a-SiO₂ (4.1 OH/nm²), reaction O-H* + SiH2(NEt2)2 → O-SiH(NEt2)2* + H2 (SiH2(NEt2)2 = bis(diethylamino)silane), slab cell with a surface area of 1.45 nm² by optB88-vdW//r²SCAN+rVV10 (remark: not checked against measurements; one patch of a glass that a learned potential made; the slab has a lower form) -> adsorbed-product state energy with respect to the isolated reactants -2.30 eV, overall reaction energy, separated reactants to separated products -2.22 eV, by-product desorption energy 0.09 eV
non-crystalline SiBCN with 8 atom % H (represented by Si₂₈B₂₄N₅₄C₈H₁₀), reaction Si-C + H2 → Si-H + H-C of one molecule with one Si-C bond, one typical bond, r = 1.9 Å, θ(Si–C–X) = 99°/107°/119°, nearest neighbors of attacked Si: 3 N and 1 C, of leaving C: 2 B and 2 Si by rev-vdW-DF2 on r²SCAN+rVV10 geometries (remark: barely checked against measurements; the glass is a bond-switching model; other bonds change too; this glass's gap and easiest reactions may be those of defects; probably about 0.2 eV too low, to judge by coupled cluster on molecules) -> transition state energy ETS (referenced to the free gas and pristine glass) 3.29 eV, barrier to reaction from the molecule's energetically most favourable state beside the bond 3.50 eV
a-InGaZnO₄ with 6.9 OH/nm², etch step HCl(g) → Cl (held as an anion, near the surface but with no covalent bond to it) + H (on 1 O) (HCl splitting its H-Cl bond, starting over Ga and O), A = 1.16 nm² per surface cell by rev-vdW-DF2//r²SCAN+rVV10 (remark: not checked against measurements; one patch of a glass that a learned potential made; other bonds change too; the surface is metastable, as it has a lower form) -> reaction energy ΔE for the same dissociation step (most stable product found relative to the isolated reactants, possibly bonded differently than in the equation) -1.78 eV
gas-phase reaction Sc(OH)3 → Sc(OH)2 + OH by a collision-limit estimate on PBE0-D3(BJ) (remark: not checked against measurements) -> maximum possible log10 k∞ at 200 °C, k∞ in s⁻¹ -39.0, maximum possible log10 k∞ at 300 °C, k∞ in s⁻¹ -29.2, maximum possible log10 k∞ at 400 °C, k∞ in s⁻¹ -22.3
a 3-atom Ir cluster on Si(111), with one H on each top Si atom, lowest form found, including any reaction with the surface by DFT-PBEsol (remark: the same calculation in r2SCAN+rVV10 missed its lab check; it reacts with the surface, and a lower structure may well be missing) -> −E_form per atom of the adsorbed cluster, relative to isolated adatoms (positive = stable) 1.30 eV, ΔE per atom relative to bulk metal 0.70 eV, average binding energy per atom of the supported cluster, free-atom reference (positive = bound) 7.67 eV
single Rh adatom on a defect-free, free-standing h-BN monolayer by RPBE on r²SCAN+rVV10 geometries (remark: not checked against measurements) -> activation energy for penetration of the sheet from the site where it lands 5.19 eV
surface reaction W(CO)₆_ads → W(CO)₅_ads + CO_ads on tetragonal WSi₂(112), Si termination by r²SCAN+rVV10//rev-vdW-DF2 (remark: this method puts whole depositions too far uphill) -> reaction energy relative to isolated adsorbed species, without coadsorbate interactions -0.49 eV
zinc-blende InSb (space group No. 216), Tiᵢ center by r²SCAN+rVV10 (remark: the spin is unsure; a lower state may be missing) -> number of unpaired electrons in the +3 charge state 1, number of unpaired electrons in the +2 charge state 2, number of unpaired electrons in the +1 charge state 3, on-site magnetic moment of Ti in the +3 charge state, integrated over the PAW sphere 1.01 μ_B, on-site magnetic moment of Ti in the +2 charge state, integrated over the PAW sphere 1.47 μ_B, on-site magnetic moment of Ti in the +1 charge state, integrated over the PAW sphere 1.92 μ_B
addition reaction MoO₂Br₂ + HCl → MoO(OH)Br₂Cl in the gas phase by ωB97X-D3(BJ) -> activation entropy ΔS‡ at 298 K and 1 bar for the singlet pathway from isolated reactants -146.2 J/(mol K), change in zero-point energy on going from the free reactants to the singlet transition state 0.6 kJ/mol
Si₅₂N₅₆H₁₆ supercell representing Si-rich amorphous SiN:H with 13 at% H, reaction Si-N + HF → Si-F + H-N of one molecule with one Si-N bond, one representative 1.75 Å bond, attacked Si coordinated by 1 H and 3 N, leaving N by 3 Si at 108° and 125° to that bond by r²SCAN+rVV10 (remark: barely checked against measurements; the glass is a bond-switching model; probably about 0.2 eV too low, to judge by coupled cluster on molecules; the attacked bond doesn't fully break) -> transition state energy ETS (referenced to the free gas and pristine glass) 0.63 eV, barrier to reaction from the molecule's energetically most favourable state beside the bond 1.16 eV
Pca2_1 ZrO₂:Si with 6.25% Si on the cation sublattice and 1.56% uncompensated O vacancies on the O sublattice, zero stress, single Zr₃₀Si₂O₆₃ SQS, homogeneous polarization switching via the tetragonal phase by DFT (LDA) (remark: not checked against measurements) -> energy barrier for polarization reversal 27.7 meV per formula unit, reaction energy of polarization switching, E_final − E_initial, without dopant rearrangement 22.8 meV per formula unit, spontaneous polarisation along c, taken as half the switched charge 47.7 μC/cm2
monoclinic HfO2 (space group P21/c), Co on Hf's site, net spin 3 μB at charge +2 and 2 μB at charge +1, in a metastable form at charge +1 by DFT-r2SCAN (remark: the same atoms are lower as another defect; the spin is unsure; one charge would lose its carrier to a band; such values missed their lab check) -> effective mode energy in charge state +2, one-dimensional +2/+1 configuration coordinate 22 meV, relaxation energy in charge state +1, from the equilibrium geometry of charge state +2 0.46 eV, Huang–Rhys factor for lattice relaxation after the charge-state change +2 → +1, evaluated in charge state +1 12, effective mode energy in charge state +1, one-dimensional +2/+1 configuration coordinate 21 meV, emission linewidth at 0 K for electron capture by the +2 charge state 0.38 eV
α-Al₂O₃ (space group No. 167), Ge_{Al} center, charge -2, spin 1/2, about C3 symmetry, nucleus: Al with 6 O at 1.87 to 2.06 Å, 2.94 Å from the atom with the most spin by PBEsol on HSE06 geometries (remark: this charge is never the stable one) -> ²⁷Al quadrupolar coupling constant 3.79 MHz, Voronoi spin population of the atom 0.065 electrons
GaN(10-10), with one NH2 on each top Ga and one H on each top N, etch step *NH + HCl(g) → Cl (on 1 Ga) + *NH-H (HCl splitting its H-Cl bond), 0.99 nm² cell by HSE06-D3(BJ)//r²SCAN+rVV10 (remark: not checked against measurements; a barrierless path may exist; a higher saddle may lie on the way; the saddle covers only a later part of the step; the saddle covers only part of the step) -> reverse barrier 0.20 eV
orthorhombic ZrPbO₃, Au_{Zr} center, Δμi = 0 for all elements, relative to the elemental phases by DFT-HSE06 (remark: a hybrid suits this metal reservoir poorly; not checked against measurements) -> defect formation energy E^f for a mid-gap Fermi level 10.12 eV, favored charge state for the Fermi level at the gap center -3 e, defect formation energy ΔHD,q (q = +1, EF = EV) 11.47 eV, defect formation energy ΔHD,q (q = -1, EF = EV) 13.51 eV, defect formation energy ΔHD,q (q = -3, EF = EV) 15.95 eV
dissociation of adsorbed CH₃NHCH into adsorbed CH₃NHC and H on Mo(110) by rev-vdW-DF2 (remark: this method missed its lab check) -> barrier height from the adsorbed reactant to the transition state 0.34 eV
gas-phase dissociative electron attachment e⁻ + SnMeBr → SnMe + Br⁻ by r²SCAN-D4//ωB97X-D3(BJ) (remark: not checked against measurements) -> thermochemical threshold at 0 K 0.18 eV
polar orthorhombic ZrO₂ (space group 29) with cation-site Fe at 12.5% and compensating O vacancies on 3.12% of the O sublattice, unstressed, disorder represented by a single Zr₂₈Fe₄O₆₂ quasirandom cell by r²SCAN+rVV10 -> cell volume per cation 33.70 Å^3, average polar anion displacement relative to the fluorite structure 0.206 angstrom, net spin magnetization per simulation cell (FM initial moments) 20 μ_B
amorphous Si3N4 with 4.3 NH2 and 4.3 NH per nm², reaction N-H* + HfCp2Cl2 → N-Hf(C5H5)Cl2* + CpH (HfCp2Cl2 = dichlorobis(cyclopentadienyl)hafnium), 1.16 nm² cell by r²SCAN+rVV10 (remark: this method missed its lab check on barriers; a higher saddle may lie on the way; its edge-sharing tetrahedra may be unusually reactive; one patch of a glass that a learned potential made; the slab has a lower form) -> energy of the transition state with respect to the separated reactants 0.83 eV
Ni₂Si (space group No. 62), off-stoichiometric, +0.2 at.% Ni by RPBE + transition-state theory with r²SCAN vibrations (remark: the same calculation in r2SCAN missed its lab check on diffusion in compounds; a lower path may exist) -> activation energy for net-transport (not tracer) diffusion of Si along the a axis at 300 °C 2.24 eV, log₁₀(Da / cm² s⁻¹) for net Si transport at 100 °C (non-tracer) -32.5, log₁₀(Da / cm² s⁻¹) for net Si transport at 300 °C (non-tracer) -22.0, log₁₀(Da / cm² s⁻¹) for net Si transport at 400 °C (non-tracer) -19.1
gaseous SiCl3(SH), name: trichloro(sulfanyl)silane by ωB97M-V without VV10//ωB97X-D3(BJ) -> molecular dipole moment 1.02 D
Sn-substitutional Cu in freestanding ML 1T-SnS₂ by r²SCAN+rVV10 (remark: the same atoms are lower as another defect; such values missed their lab check) -> (2+/1+) thermodynamic transition level above the valence band edge -0.35 eV, (2+/1+) thermodynamic transition level below the conduction band edge 2.31 eV, vacuum-referenced (+2/+1) charge transition level -7.47 eV, (1+/0) thermodynamic transition level above the valence band edge 0.40 eV, (1+/0) thermodynamic transition level below the conduction band edge 1.55 eV, vacuum-referenced (+1/0) charge transition level -6.71 eV
pristine Pt(111), one impact of a neutral 6.8 eV Xe atom, 45° off-normal incidence, aimed along a line 1.72 Å from one top-layer Pt atom and 1.99 Å from another, substrate temperature 0 K, depths relative to the highest substrate atom, negative above it by r²SCAN molecular dynamics (remark: one trajectory, not a mean) -> Ek(projectile) at t = 1.3 fs 6.86 eV, Ek(projectile) at t = 24 fs 6.90 eV, Ek(projectile) at t = 44.4 fs 6.90 eV, Ek(projectile) at t = 64.9 fs 6.79 eV, Ek(projectile) at t = 85.7 fs 6.25 eV, Ek(projectile) at t = 108.5 fs 4.31 eV
free pair of neutral argon and tungsten atoms, different orbitals for different spins, lowest state found by scalar-relativistic r²SCAN -> twice the total spin projection (2S_z) at 2.2 Å 6, twice the total spin projection (2S_z) at 2.4 Å 6, twice the total spin projection (2S_z) at 2.6 Å 6, twice the total spin projection (2S_z) at 2.8 Å 6, twice the total spin projection (2S_z) at 3 Å 6, twice the total spin projection (2S_z) at 3.25 Å 6
interstitial H in amorphous In-Zn oxide (In:Zn = 1:2), charge +1, as a hydroxyl whose O is bonded to In at 2.22 Å, In at 2.26 Å, Zn at 2.29 Å, with the next O 1.93 Å from H by DFT-r2SCAN (remark: a learned potential made the glass; this method's wavenumbers just missed their lab check) -> harmonic O–H bond-stretching wavenumber 3559 1/cm, O–H distance 0.973 angstrom, Bader atomic charge of H 0.57 e
gas-phase reaction Li(OMe) → LiH + HCHO by transition-state theory on ωB97M-V//PBE0-D3(BJ) (remark: not checked against measurements; the saddle lies below the separated products) -> log10 of the high-pressure-limit rate constant in s⁻¹ at 200 °C -7.4, log10 of the high-pressure-limit rate constant in s⁻¹ at 300 °C -3.1, log10 of the high-pressure-limit rate constant in s⁻¹ at 400 °C -0.1
oxygen-deficient antipolar Pbca Hf₀.₅Zr₀.₅O₂ with cation fractions of 12.5% La and 6.25% Ti compensated by vacancies at 3.12% of the oxygen positions, unstressed, disorder represented by a single Hf₁₃Zr₁₃La₄Ti₂O₆₂ quasirandom cell by r²SCAN+rVV10 -> effective number of nearest neighbors of La 7.2, mean La bond length 2.436 angstrom, effective number of nearest neighbors of Hf 6.6, mean Hf bond length 2.127 angstrom, effective number of nearest neighbors of Zr 6.5, mean Zr bond length 2.139 angstrom
AlRe₂ (space group No. 139), randomly distributed Al vacancies, 6.2 defects per 100 lattice sites, i.e. 19% of the Al sublattice by DFT-PBEsol (remark: a cell changed shape, which a film might not allow) -> volumetric mass density 15.8 g/cm³, volumetric strain with respect to the ideal crystal with an equal number of sites (error bar of at least 0.5 percentage points) -2.1 %
m-ZrO₂(001) surface hydroxylated with 7.5 bridge-bonded OH per nm², reaction O-H* + Zr(NMe2)4 → O-Zr(NMe2)3* + HNMe2 (first ligand exchange), lateral cell area of 1.07 nm² by ωB97M-V//r²SCAN+rVV10 (remark: r2SCAN+rVV10 missed its lab check on barriers; includes a rearrangement after desorption; no saddle was found; other bonds change too; the barrier from the intact adsorbed state is unknown) -> overall kinetic barrier for reaction and desorption (largest cumulative climb between any state and a later one) 0.01 eV
dissociation of adsorbed CH₂CHCH into adsorbed CH₂CCH and H on Cu(111) by optB88-vdW//rev-vdW-DF2 (remark: not checked against measurements) -> reaction energy relative to isolated adsorbed species, without coadsorbate interactions 0.42 eV
pristine W(110), reaction Mo(CO)6 → Mo(CO)5* + CO* at a full inhibitor layer of methanesulfonic acid (bound by MeSO3H → CH3SO3* + ½ H2; 6.1 per nm²), 1.48 nm² slab cell, gas phase at 10 Pa by transition-state theory on optB88-vdW//r²SCAN+rVV10 (remark: not checked against measurements; from a constrained structure, not a true saddle; the final products' energy is unknown; with estimated vibrations) -> common logarithm of the net per-site reaction rate in s⁻¹ at 150 °C, competition from other reactions ignored -91.2, common logarithm of the net per-site reaction rate in s⁻¹ at 250 °C, competition from other reactions ignored -74.2, common logarithm of the net per-site reaction rate in s⁻¹ at 350 °C, competition from other reactions ignored -62.7
gaseous PdCp, name: (cyclopentadienyl)palladium by ωB97X-D3(BJ) (remark: a structure keeps a stray imaginary mode) -> ZPE 2.203 eV